Calculated properties

| crystal | symmetry | system | functional | result | experimental value |
|---|---|---|---|---|---|
| monoclinic Al₂Si₂O₇ | C2/c, no. 15 | - | r2SCAN | shear elastic modulus 88 GPa; modulus of elasticity 220 GPa | - |
| tetragonal SrAg₂Bi₂ | P4/nmm, no. 129 | (001) slab, slab: large | r2SCAN | r²SCAN adsorption energy of O -0.24 eV | - |
| cubic V₆IrAs | Pm-3, no. 200 | - | r2SCAN | shear elastic modulus 109 GPa; modulus of elasticity 282 GPa | - |
| alpha-AgVO₃ | - | - | r2SCAN | ρ_calc 4.76 g/cm3; energy above the convex hull of competing phases 5 meV atom⁻¹; cohesive energy 5.06 eV/atom | AgVO3 (orthorhombic): density = 5200 kg/m³, or 5.2 g/cm³ |
| CuPt-ordered GaAlAs₂ | - | (11-20) slab, sites: 1 | RPA, on RPBE's structures | E_ads^RPA(CO) -0.30 eV | - |
| rock salt GaTe | - | (111) slab | r2SCAN+rVV10 | surface energy γ 0.39 J m-2 | - |
| ScAgAl5 | P4/mmm | (111) surface | r2SCAN | work function 4.17 eV | - |
| rhombohedral LiTaTeO₆ | R3, no. 146 | (10-10) slab | r2SCAN | surface energy γ 1.46 J m-2 | - |
| tetragonal BaIr₂Zn₂ | I4/mmm, no. 139 | - | r2SCAN | net spin moment 0.00 Bohr magnetons per atom | - |
| tetragonal Mg₂FeIr₅B₂ | P4/mbm, no. 127 | - | r2SCAN+rVV10 | bulk modulus B 245 GPa | - |
| Pd13Ge2 | P-1 | (131) surface | RPBE | work function 4.77 eV | - |
| tetragonal Os₂Ge₃ | P-4c2, no. 116 | - | r2SCAN+rVV10 | ΔEf -0.06 eV/atom | - |